{"compound": "Sc4PtSi", "space_group": "P21/m", "method": "r2SCAN meta-GGA", "net magnetic moment μ [μB per atom]": 0.28}
{"compound": "B12 Ce3 Ga2", "space_group": "Cmmm", "method": "r2SCAN meta-GGA", "remark": "the magnetic order is undecided", "net magnetic moment μ [μB per atom]": 0.06}
{"compound": "B5 Co1 Fe3 Mn1", "space_group": "P21/m", "method": "r2SCAN meta-GGA", "net magnetic moment μ [μB per atom]": 0.02}
{"compound": "Cu7 O8", "space_group": "Fm-3m", "method": "r2SCAN meta-GGA", "net magnetic moment μ [μB per atom]": 0.07}